Computed values

DFT (r2SCAN) run on V5MoSi2 [P-4m2] finished: Js = 0.071 T, DOS spin polarization at EF = -32 %
DFT (r2SCAN) run on MgTiNiRh [F-43m] finished: Js = 0.081 T, DOS spin polarization at EF = -14 %
DFT (r2SCAN) run on PaPuS4 [P4/mmm] finished: Js = 0.42 T, DOS spin polarization at EF = 100 %
r2SCAN+U run on Co5V2O8(OH)4 [C2/m] finished: Js = 0.16 T
DFT (r2SCAN) run on Fe2Co3Ge [P-3m1] finished: Js = 1.83 T, DOS spin polarization at EF = 39 %
DFT (r2SCAN) run on Gd2Fe17N3 [R-3m] finished: Js = 1.29 T, DOS spin polarization at EF = 9 %
DFT (r2SCAN) run on Ca3LaCo8P8 [P4/mmm] finished: Js = 0.23 T, DOS spin polarization at EF = 13 %
r2SCAN+rVV10 run on Tl2BaPaSe4 [P2/m] finished: Js = 0.045 T, DOS spin polarization at EF = 100 %